Within rev-vdW-DF2, the reaction Si2H6* → SiH3SiH2* + H* on Si-terminated tetragonal WSi2(112) precovered with 16.9 F per nm² (1.24 nm² cell) (remark: this method missed its lab check on clean surfaces' barriers; the surface itself rearranges; the layer rearranges into a lower form than its reference; the layer has a lower arrangement that the search missed; counts from the reactant's rearranged layer; the top may be too high, as its layer is in a higher form than the reactant's; may include a further rebuilding of the surface) is found to have an intrinsic activation energy of the surface step, from the adsorbed reactant of 1.59 eV and a reverse barrier referenced to the products adsorbed separately of 1.19 eV.
the reaction AlH2(Me-amd)* → AlH(Me-amd)* + H* on Al-terminated NiAl(100) (Me-amd: N,N'-dimethylacetamidinate) was studied in optB88-vdW//rev-vdW-DF2 (remark: the same calculation in rev-vdW-DF2 missed its lab check), where its intrinsic activation energy of the surface step, from the adsorbed reactant equals 0.61 eV and its apparent activation barrier, referenced to the gas-phase reactant equals -3.16 eV.
the Si<sub>2</sub>Cl<sub>6</sub>* → SiCl<sub>2</sub>SiCl<sub>3</sub>* + Cl* step on Si-terminated NbSi<sub>2</sub>(10-12) at a CH<sub>3</sub>O precoverage of 3.9 nm⁻² (periodic surface cell of 1.53 square nanometres) was studied in RPBE//rev-vdW-DF2 (remark: the surface itself rearranges; the layer rearranges into a higher form than its reference, and a lower one may exist; an adsorbed state may be short-lived; the reactant is unbound in this method, so this means little), where its intrinsic activation energy of the surface step, from the adsorbed reactant equals 0.66 eV.
the surface reaction CH<sub>3</sub>CHCH<sub>2</sub>(ads) → CH<sub>2</sub>CHCH<sub>2</sub>(ads) + H(ads) on Al/Rh-terminated RhAl(110) initially covered with Al(CH<sub>3</sub>) at 5.9 per nm² (periodic surface cell of 1.01 square nanometres) was studied in optB88-vdW//rev-vdW-DF2 (remark: the same calculation in rev-vdW-DF2 missed its lab check on clean surfaces' barriers; the layer rearranges into a higher form than its reference, and a lower one may exist), where its intrinsic activation energy of the surface step, from the adsorbed reactant equals 2.66 eV and its apparent activation barrier, referenced to the gas-phase reactant equals 2.37 eV.
Within RPBE//rev-vdW-DF2, MoBr<sub>3</sub>(ads) → MoBr<sub>2</sub>(ads) + Br(ads) on hexagonal MoSi<sub>2</sub>(10-11) (Si termination) (remark: the surface itself rearranges) is found to have an intrinsic activation energy of the surface step, from the adsorbed reactant of 0.25 eV.
Within r²SCAN+rVV10//rev-vdW-DF2, cyclo[CCHCHCHCHCH]* + * → cyclo[CCCHCHCHCH]* + H* on Si/Ti-terminated TiSi<sub>2</sub>(131) in the C54 structure, Miller indices referred to axes with a < b < c (remark: the same calculation in rev-vdW-DF2 missed its lab check) is found to have an intrinsic activation energy of the surface step, from the adsorbed reactant of 0.90 eV.
the reaction chd* → cyclo[CH2CHCHCHCHCH]* + H* on Ru(0001) precovered with 1.9 (Cp) per nm² (1.59 nm² cell, chd: 1,3-cyclohexadiene) was studied in rev-vdW-DF2 (remark: this method missed its lab check on clean surfaces' barriers), where its intrinsic activation energy of the surface step, from the adsorbed reactant equals 0.10 eV.
Within RPBE//rev-vdW-DF2, the reaction Rh(C2H4)2(acac)* → Rh(C2H4)2* + acac* on Rh(111) precovered with 10.2 Si per nm² (1.57 nm² cell, acac: acetylacetonate) (remark: the surface itself rearranges; a bond is so stretched that an adsorbate may be little more than its pieces; an adsorbed state may be short-lived; the saddle has no imaginary mode on a rigid slab; the top lies below the separated reactants or products) is found to have an intrinsic activation energy of the surface step, from the adsorbed reactant of -0.07 eV.
surface decomposition of CH<sub>2</sub>OH* to HCHO* + H* on the Al termination of Ni<sub>2</sub>Al<sub>3</sub>(10-11) was studied in optB88-vdW//rev-vdW-DF2 (remark: the same calculation in rev-vdW-DF2 missed its lab check), where its intrinsic activation energy of the surface step, from the adsorbed reactant equals 0.55 eV.
SiH<sub>2</sub>I<sub>2</sub>* → SiHI<sub>2</sub>* + H* on I-precovered Ni/Si-terminated NiSi(111) (5.2 I/nm²) (periodic surface cell of 1.16 square nanometres) was studied in r²SCAN+rVV10//rev-vdW-DF2 (remark: the same calculation in rev-vdW-DF2 missed its lab check on clean surfaces' barriers; it may split as it lands; the layer rearranges into a higher form than its reference, and a lower one may exist), where its intrinsic activation energy of the surface step, from the adsorbed reactant equals 0.82 eV.
Within r²SCAN+rVV10//rev-vdW-DF2, the surface reaction NH<sub>3</sub>(ads) → NH<sub>2</sub>(ads) + H(ads) on Mo(110) precovered with 2.3 ethylcyclopentadienyl groups per nm² (periodic surface cell of 1.75 square nanometres) (remark: the same calculation in rev-vdW-DF2 missed its lab check on clean surfaces' barriers) is found to have an intrinsic activation energy of the surface step, from the adsorbed reactant of 0.64 eV and a reverse barrier referenced to the products adsorbed separately of 1.90 eV.
Within optB88-vdW//rev-vdW-DF2, the reaction Ir(CH2CHCHCH2)(Cp)* → Ir(Cp)* + CH2CHCHCH2* on Ir(211) precovered with 7.7 NH per nm² (1.82 nm² cell) (remark: the same calculation in rev-vdW-DF2 missed its lab check on clean surfaces' barriers; the barrier may be too high, as the path starts above the reactants' lowest state) is found to have an intrinsic activation energy of the surface step, from the adsorbed reactant of 0.29 eV and a difference in gas-referenced transition-state energy between the covered and clean surfaces (covered − clean) of 2.44 eV.